When 2H-MoSe<sub>2</sub>:Ta (P63/mmc, [Ta] = 5.0×10²⁰ cm⁻³, 3.12% of Mo sites) (layered crystal in bulk form, neutral dopant superlattice, r2SCAN+rVV10 cell parameters of the undoped host, SOC excluded) is calculated with TASK on r2SCAN+rVV10 geometries (remark: not checked against measurements), the energy of the conduction valley at 0.25 of the way from K to H relative to the band edge (undoped host) is 0.033 eV, the change on doping in the energy of the conduction valley at 0.25 of the way from K to H relative to the band edge is 0.006 eV, the depth of the valence valley at K below the valence band edge (undoped host) is 0.330 eV and the change on doping in the depth of the valence valley at K below the valence band edge is -0.065 eV.
We ran PBEsol + Landauer transport on S at the Σ = 5 (310)[001] symmetric tilt grain boundary in bcc Mo (interstitial solute, areal density 6.37 nm⁻²) (remark: the same calculation in r2SCAN missed its lab check on pure metals' clean boundaries; the solute changed the boundary's structure; may not be converged) and found that its increase in resistance-area product over the clean boundary is 0.709 fΩ m², its specific resistance is 1.35 fΩ m², its mean electron reflectivity is 63.0 % and its areal Landauer conductance is 0.4680 ×10¹⁵ S/m².